Simulation summary

PBE+D3 predicts that α-CuN3 (remark: of the electrons alone, at long wavelengths) has a refr. index of 2.40 and a n_max − n_min of 1.03.